First-principles data

Calculations on the Be–Ti pair (neutral atoms, isolated) (lowest electronic state found, the interaction energy over the bare nuclei's repulsion) with scalar-relativistic r2SCAN (remark: not checked against measurements) yield a screening function Φ(R = 0.3 Å) of 0.208, a screening function Φ(R = 0.35 Å) of 0.167, a screening function Φ(R = 0.4 Å) of 0.136, a screening function Φ(R = 0.45 Å) of 0.113 and a screening function Φ(R = 0.5 Å) of 0.0951. Calculations on an isolated pair of neutral Ar and Bi atoms (lowest electronic state found, the interaction energy over the bare nuclei's repulsion) with scalar-relativistic r2SCAN (remark: not checked against measurements) yield a screening function Φ(R = 0.3 Å) of 0.121, a screening function Φ(R = 0.35 Å) of 0.0952, a screening function Φ(R = 0.4 Å) of 0.0756, a screening function Φ(R = 0.45 Å) of 0.0606, a screening function Φ(R = 0.5 Å) of 0.0493 and a screening function Φ(R = 0.6 Å) of 0.0341.